GFN1-xTB (tight binding) run on monoclinic SnPbGe2Si16 (Pm, no. 6) finished: E_mix (ref. SnGeSi8 and PbGeSi8, both R3m) = 3.094 meV per atom